Computed values

With vdW-DF-cx, we obtain for rhenium ditelluride (ReTe$_{2}$) in No. 187 a D(E) averaged from about 0.2 eV below to about 0.2 eV above E$_{F}$ of 0.774 states/eV per atom.

With PBEsol+D3(BJ), we obtain for epsilon1-copper germanide a D(E) averaged from about 0.2 eV below to about 0.2 eV above E$_{F}$ of 0.268 states/eV per atom.

With DFT-LDA, we obtain for Zr$_{3}$Sn in No. 194 a D(E) averaged from about 0.2 eV below to about 0.2 eV above E$_{F}$ of 0.817 states/eV per atom.

With GGA-PBEsol, we obtain for Co$_{5}$Al$_{4}$Si in No. 123 a D(E) averaged from about 0.2 eV below to about 0.2 eV above E$_{F}$ of 0.546 states/eV per atom, a spin polarization ratio near the Fermi energy of 20.36 % and a largest on-site spin moment of 0.462 μ_B.

With DFT-LDA, we obtain for ScLaSi2 in Amm2 a D(E) averaged from about 0.2 eV below to about 0.2 eV above E$_{F}$ of 0.779 states/eV per atom and an avg. Fermi velocity v$_{F}$ of 2.605 10⁵ m/s.

With GGA-PBEsol, we obtain for HfPdNiCu in No. 47 a D(E) averaged from about 0.2 eV below to about 0.2 eV above E$_{F}$ of 0.765 states/eV per atom, an avg. Fermi velocity v$_{F}$ of 2.934 10⁵ m/s, a G$_{H}$ of 50.64 GPa, a polycrystalline Young's modulus (Hill) of 138.9 GPa, a polycrystalline Poisson's ratio ν (Hill average) of 0.372 and a polycrystalline longitudinal sound velocity of 4.542 km s⁻¹.

With GGA-PBEsol, we obtain for PtPb$_{2}$ in No. 225 a D(E) averaged from about 0.2 eV below to about 0.2 eV above E$_{F}$ of 0.486 states/eV per atom, an avg. Fermi velocity v$_{F}$ of 8.815 10⁵ m/s, a G$_{H}$ of 16.10 GPa, a polycrystalline Young's modulus (Hill) of 45.42 GPa, a C11 of 123.0 GPa and a C12 of 64.98 GPa.

With GGA-PBEsol, we obtain for Ti$_{5}$Al$_{2}$ in No. 12 a D(E) averaged from about 0.2 eV below to about 0.2 eV above E$_{F}$ of 1.043 states/eV per atom, a G$_{H}$ of 62.08 GPa, a polycrystalline Young's modulus (Hill) of 158.5 GPa, a polycrystalline Poisson's ratio ν (Hill average) of 0.277, a polycrystalline longitudinal sound velocity of 6.833 km s⁻¹ and a transverse wave speed c$_{T}$ in a polycrystalline solid of 3.796 km s⁻¹.

With GGA-PBEsol, we obtain for MgHfPtPd in No. 216 a D(E) averaged from about 0.2 eV below to about 0.2 eV above E$_{F}$ of 0.532 states/eV per atom, an avg. Fermi velocity v$_{F}$ of 6.099 10⁵ m/s, a G$_{H}$ of 44.14 GPa, a polycrystalline Young's modulus (Hill) of 121.1 GPa, a C11 of 187.4 GPa and a C12 of 142.2 GPa.

With GGA-PBEsol, we obtain for Au3Cu in Pm-3m (-1.5% uniaxial strain along [111]) a D(E) averaged from about 0.2 eV below to about 0.2 eV above E$_{F}$ of 0.301 states/eV per atom, an avg. Fermi velocity v$_{F}$ of 8.526 10⁵ m/s, a ΔE vs. the undeformed cell of 0.372 meV/atom and a uniaxial stress (tension positive) of -1.251 GPa.

With MS0, we obtain for full-Heusler MnFe$_{2}$Si (+0.75% [001] uniaxial strain) a D(E) averaged from about 0.2 eV below to about 0.2 eV above E$_{F}$ of 0.399 states/eV per atom, an avg. Fermi velocity v$_{F}$ of 1.957 10⁵ m/s, a spin polarization ratio near the Fermi energy of 100 %, a largest on-site spin moment of 2.472 μ_B, a ΔE vs. the undeformed cell of -18.93 meV/atom and a uniaxial stress (tension positive) of -8.865 GPa.

With SCAN, we obtain for HfMo3C2N2 in P3m1 a D(E) averaged from about 0.2 eV below to about 0.2 eV above E$_{F}$ of 0.344 states/eV per atom.

Calculations on TiVSi in No. 129 (+2% [100] uniaxial strain) with r2SCAN+rVV10 yield a D(E) averaged from about 0.2 eV below to about 0.2 eV above E$_{F}$ of 0.499 states/eV per atom.

Calculations on Lu$_{2}$ZrIn in No. 123 (lattice fixed to that of Sc$_{2}$ZrIn) with HISS yield a D(E) averaged from about 0.2 eV below to about 0.2 eV above E$_{F}$ of 0.607 states/eV per atom.

With MS-PBEl, we obtain for CoPt in No. 129 a D(E) averaged from about 0.2 eV below to about 0.2 eV above E$_{F}$ of 0.907 states/eV per atom, an avg. Fermi velocity v$_{F}$ of 4.029 10⁵ m/s, a spin polarization ratio near the Fermi energy of -60.62 % and a largest on-site spin moment of 1.988 μ_B. As measured, CoPt (CuAuI type, P4/mmm) has an ordered moment of 1.6 μB (for Co, ordered).

Calculations on RuAu3 in Pm-3m (on the lattice of RuPt3) with r2SCAN+rVV10 yield a D(E) averaged from about 0.2 eV below to about 0.2 eV above E$_{F}$ of 1.152 states/eV per atom, an avg. Fermi velocity v$_{F}$ of 2.909 10⁵ m/s, an isotropically averaged Drude plasma energy of 4.688 eV and a ρ × λ (directional average) of 8.750 10⁻¹⁶ Ω m².

With GGA-PBEsol, we obtain for WRuSi$_{2}$ in No. 187 a D(E) averaged from about 0.2 eV below to about 0.2 eV above E$_{F}$ of 0.475 states/eV per atom, an avg. Fermi velocity v$_{F}$ of 3.929 10⁵ m/s, a G$_{H}$ of 74.79 GPa, a polycrystalline Young's modulus (Hill) of 202.1 GPa, a C11 of 249.9 GPa and a C12 of 192.2 GPa.

With HSE12s+SOC, we obtain for LaZrCo$_{2}$Si$_{2}$ in No. 164 (-3% biaxial strain parallel to (0001), zero out-of-plane strain) a D(E) averaged from about 0.2 eV below to about 0.2 eV above E$_{F}$ of 0.430 states/eV per atom, a ΔE vs. the undeformed cell of 28.63 meV/atom and an average in-plane stress (tensile positive) of -8.915 GPa.

With r²SCAN, we obtain for In2GaAs2Sb in P-3m1 (+1.12% shear strain between [0001] and [1-100]) a D(E) averaged from about 0.2 eV below to about 0.2 eV above E$_{F}$ of 0.428 states/eV per atom, a ΔE vs. the undeformed cell of 0.380 meV/atom and a τ$_{shear}$ of 0.441 GPa.

Calculations on MgZrZn in P4/nmm with r²SCAN yield a D(E) averaged from about 0.2 eV below to about 0.2 eV above E$_{F}$ of 0.540 states/eV per atom, an isotropically averaged Drude plasma energy of 4.279 eV, a ħω_p,ab of 4.870 eV, a bare c-axis plasma frequency ω$_{p}$,c of 2.737 eV, a ρ × λ (directional average) of 14.93 10⁻¹⁶ Ω m² and an in-plane ρ$_{0}$ × λ (⊥ c) of 11.66 10⁻¹⁶ Ω m².

With DFT-LDA, we obtain for CaCu$_{4}$P$_{2}$ in No. 166 (-0.5% (0001) biaxial strain) a D(E) averaged from about 0.2 eV below to about 0.2 eV above E$_{F}$ of 0.208 states/eV per atom.

With AM05, we obtain for LaSc$_{4}$ in No. 139 (+2.4% [001] uniaxial strain) a D(E) averaged from about 0.2 eV below to about 0.2 eV above E$_{F}$ of 1.861 states/eV per atom.

With r2SCAN+SOC, we obtain for TaV$_{3}$CN in No. 44 (lattice fixed to that of TaMo$_{3}$CN) a D(E) averaged from about 0.2 eV below to about 0.2 eV above E$_{F}$ of 0.918 states/eV per atom.

Calculations on Ru2CuZn in P4mm with HSE yield a D(E) averaged from about 0.2 eV below to about 0.2 eV above E$_{F}$ of 0.370 states/eV per atom, an avg. Fermi velocity v$_{F}$ of 5.830 10⁵ m/s, a G$_{H}$ of 107.8 GPa, a polycrystalline Young's modulus (Hill) of 272.7 GPa, a C11 of 369.8 GPa and a C12 of 99.91 GPa.

Calculations on BaRuAs in No. 129 with OFR2 yield a D(E) averaged from about 0.2 eV below to about 0.2 eV above E$_{F}$ of 0.674 states/eV per atom.

With MS-B86bl, we obtain for Be2Ta in P6/mmm (on the lattice of Be2Zr) a D(E) averaged from about 0.2 eV below to about 0.2 eV above E$_{F}$ of 0.394 states/eV per atom and an avg. Fermi velocity v$_{F}$ of 4.898 10⁵ m/s.

Calculations on InAl$_{3}$AsBi$_{3}$ in No. 160 with rMS-RPBEl yield a D(E) averaged from about 0.2 eV below to about 0.2 eV above E$_{F}$ of 0.050 states/eV per atom.

With GGA-PBEsol, we obtain for Sc3CuNi2 in P4/mmm a D(E) averaged from about 0.2 eV below to about 0.2 eV above E$_{F}$ of 0.684 states/eV per atom, a G$_{H}$ of 48.24 GPa, a polycrystalline Young's modulus (Hill) of 126.5 GPa, a C11 of 167.3 GPa, a C12 of 88.97 GPa and a C13 of 79.01 GPa.

Calculations on LuRuSn in P4/nmm (on the lattice of LaRuSn) with LAK yield a D(E) averaged from about 0.2 eV below to about 0.2 eV above E$_{F}$ of 0.703 states/eV per atom.

Calculations on Pt$_{3}$Zn in No. 65 with rev-vdW-DF2 yield a D(E) averaged from about 0.2 eV below to about 0.2 eV above E$_{F}$ of 0.720 states/eV per atom and an avg. Fermi velocity v$_{F}$ of 5.064 10⁵ m/s.

Calculations on CuGePSe in R3m with revTPSS yield a D(E) averaged from about 0.2 eV below to about 0.2 eV above E$_{F}$ of 0.160 states/eV per atom and an avg. Fermi velocity v$_{F}$ of 3.976 10⁵ m/s.

Calculations on PbHgSeTe in No. 187 with r²SCAN yield a D(E) averaged from about 0.2 eV below to about 0.2 eV above E$_{F}$ of 0.117 states/eV per atom.